{"formula": "GeN8SiSn2Zn4", "sg": "P1", "xc": "DFT (r2SCAN)", "a-axis lattice constant [Å]": 5.297, "unit-cell parameter b [Å]": 5.604, "c lattice constant [Å]": 6.529, "calculated density [g/cm^3]": 6.099, "avg. NN distance rNN [Å]": 1.894, "average bond length from Sn to its 4 closest atoms [Å]": 2.061}
{"formula": "cubic strontium titanium oxide", "case": "substitutional fluorine impurity at the oxygen site, 1 out of 24", "xc": "DFT (PBEsol)", "a-axis lattice constant [Å]": 3.899, "mean distance between the dopant and its 2 nearest neighbours [Å]": 2.056, "ΔV/V (per-atom volumes) [%]": 0.524}